First-principles data

Compound & Symmetry & Method & Result \\
\hline
Ba$_{2}$CuZn$_{6}$Al & R$\bar{3}$m & r²SCAN & elastic constant (C11) 92.8 GPa; elastic constant (C12) 44.5 GPa; elastic constant (C13) 33.6 GPa; elastic constant (C33) 85.7 GPa; elastic constant (C44) 30.5 GPa; elastic constant (C14) -8.2 GPa \\
MgMoTeO$_{6}$ (magnesium telluromolybdate) & P2$_{1}$2$_{1}$2 & r2SCAN+rVV10 & elastic constant (C11) 172 GPa; elastic constant (C12) 73.1 GPa; elastic constant (C13) 34.4 GPa; elastic constant (C22) 167 GPa; elastic constant (C23) 14.1 GPa; elastic constant (C33) 86.1 GPa \\
BaGeAs$_{2}$ & I$\bar{4}$2d & r2SCAN+rVV10 & elastic constant (C11) 98.8 GPa; elastic constant (C12) 47.5 GPa; elastic constant (C13) 27.4 GPa; elastic constant (C33) 49.2 GPa; elastic constant (C44) 18.3 GPa; elastic constant (C66) 26.2 GPa \\
SiO$_{2}$ (silicon dioxide) & Fd$\bar{3}$m & r²SCAN & elastic constant (C11) 199 GPa; elastic constant (C12) 137 GPa; elastic constant (C44) 86.6 GPa \\
P$_{2}$H & C2/m & r2SCAN+rVV10 & elastic constant (C46) 4.8 GPa \\
La$_{5}$ZnIn$_{4}$ & P4/mmm & r²SCAN & elastic constant (C11) 67.7 GPa; elastic constant (C12) 35.3 GPa; elastic constant (C13) 43.9 GPa; elastic constant (C33) 63.1 GPa; elastic constant (C44) 37.5 GPa; elastic constant (C66) 37.7 GPa \\
MnCu$_{8}$Zn$_{2}$ & P$\bar{1}$ & r²SCAN & elastic constant (C24) -20.6 GPa; elastic constant (C25) 14.8 GPa; elastic constant (C26) 5.4 GPa; elastic constant (C34) 18.7 GPa; elastic constant (C35) -21.5 GPa; elastic constant (C36) 21.6 GPa \\
Ba$_{3}$(PSe$_{4}$)(PO$_{4}$) & P$\bar{1}$ & r²SCAN & elastic constant (C45) -0.8 GPa; elastic constant (C46) -1.1 GPa; elastic constant (C56) -1.5 GPa \\